DFT results

Compound & Case & Method & Remark & Initial-state shift in Hf 4f core-electron binding energy (ΔCEBE) from its perfect-crystal value, for a single atom 1.8 Å from the defect center [eV] & Initial-state shift in Hf 4f core-electron binding energy (ΔCEBE) from its perfect-crystal value, for a single atom 3.3 Å from the defect center [eV] & Initial-state shift in Hf 4f core-electron binding energy (ΔCEBE) from its perfect-crystal value, for a single atom 3.4 Å from the defect center [eV] \\
\hline
hafnon (HfSiO4) & fluorine dopant on an oxygen site complexed with an oxygen-site vacancy, net charge -1 e & r2SCAN meta-GGA & such values missed their lab check, which had only other elements; the frozen core may make Hf's shifts 10 to 20% too large & -0.43 & -0.20 & -0.15 \\